Task: estimate the r²SCAN result for VTaN2 (Cm, monoclinic).
Answer: formation energy per atom -1.25 eV/atom

Q: What does PBE+D3(BJ) give for BiSbI6 (P312, trigonal)?
A: The formation energy per atom is -0.72 eV/atom.